Computed values

Compound & Space group & Method & Lowest optical phonon at the zone centre (negative if imaginary) [cm⁻¹] \\
\hline
VSi & Cmmm & MACE-MPA-0 (machine-learned potential) & 20.06 \\